First-principles data

PW91 predicts that Cd3Te4Zn (#215) has a max. Γ phonon freq. (computed cell) of 176.8 cm-1 and a formation energy referenced to the F-43m phases of ZnTe and CdTe of 5.487 meV atom⁻¹.
r²SCAN predicts that NaCl-type SSn has a max. Γ phonon freq. (computed cell) of 105.8 cm-1.
PBEsol predicts that Ge3O8Sn (#3) has a max. Γ phonon freq. (computed cell) of 767.5 cm-1 and a formation energy referenced to the Pbcn phases of SnO2 and GeO2 of 23.50 meV atom⁻¹.
SevenNet-l3i5 (machine-learned potential) predicts that C2SiSn (#8) has a max. Γ phonon freq. (computed cell) of 757.1 cm-1 and a formation energy referenced to the P63mc phases of SiC and SnC of 90.75 meV atom⁻¹.
PET-MAD-S 1.6 (machine-learned potential) predicts that Sn (#63) has a max. Γ phonon freq. (computed cell) of 184.2 cm-1.
Stillinger-Weber (force field) predicts that ZnHgTe2 (P-4m2) has a max. Γ phonon freq. (computed cell) of 260.1 cm-1 and a formation energy referenced to the F-43m phases of HgTe and ZnTe of 8.040 meV atom⁻¹.
PBE predicts that Zn2SiGeP4 (I-4) has a max. Γ phonon freq. (computed cell) of 454.4 cm-1, a formation energy referenced to the I-42d phases of ZnGeP2 and ZnSiP2 of 0.405 meV atom⁻¹, a mh* (harmonic average over directions) of 0.273 mₑ, a VRH shear modulus G of 51.19 GPa, a modulus of elasticity (Hill average) of 126.3 GPa and a VRH Poisson's ratio of 0.234.
PET-OMat-S (machine-learned potential) predicts that ZnCdAs4 (F222) has a max. Γ phonon freq. (computed cell) of 248.3 cm-1 and a formation energy referenced to the I4122 phases of CdAs2 and ZnAs2 of -1.462 meV atom⁻¹.
MACE-MPA-0 (machine-learned potential) predicts that ilmenite-type GeMgO3 (#148) has a max. Γ phonon freq. (computed cell) of 661.6 cm-1.
PBE predicts that MgO4Zn3 (#221) has a max. Γ phonon freq. (computed cell) of 452.9 cm-1 and a formation energy referenced to the Fm-3m phases of MgO and ZnO of -4.989 meV atom⁻¹.
SevenNet-0 (machine-learned potential) gives Li4NaO6Re (#5) a max. Γ phonon freq. (computed cell) of 762.3 cm-1 and a formation energy referenced to the C2/m phases of Na5ReO6 and Li5ReO6 of 13.11 meV atom⁻¹.
SevenNet-l3i5 (machine-learned potential) gives Co6Fe4NiPt (Fmm2) a max. Γ phonon freq. (computed cell) of 295.6 cm-1.
LDA predicts that CdMgS3SeZn2 (#8) (remark: doubtful) has a max. Γ phonon freq. (computed cell) of 353.6 cm-1.
PBEsol gives rock-salt YN (Fm-3m) a max. Γ phonon freq. (computed cell) of 442.7 cm-1.
PBE gives cubic perovskite F3KZn (#221) a max. Γ phonon freq. (computed cell) of 492.3 cm-1.
r²SCAN predicts that Ag2GeK2O6Si (#5) has a max. Γ phonon freq. (computed cell) of 965.1 cm-1.